DFT results

DFT (LDA) predicts that the (11-20) surface of HfMoN2 (space group P-6m2) (7.2 Å film) has a work function of 3.6 eV. DFT-PBE predicts that BiSb3SeTe5 (space group Cm, No. 8) has a hole mass (harmonic mean over directions) of 0.264 m_e. MACE-MPA-0 (machine-learned potential) predicts that a neutral Hf-on-Ta antisite in HfTaCr4N6 (space group P3m1) (48-atom cell, from the pure elements) (remark: not the ground state) has a defect formation energy of -0.6 eV. MACE-MPA-0 (machine-learned potential) gives Ni2RhTe4 (space group C2/m, No. 12) a bulk modulus of 81 GPa.